Mo-terminated A15 Mo3Si(001) / 7 F atoms per nm² / Mo2Si-terminated A15 Mo3Si(001) junction, bottom-to-top order, close-packed directions parallel | r²SCAN (remark: this method missed its lab check; an idealized interface; a lower structure may exist) | W_sep at the weakest cut: 2.24 J m⁻²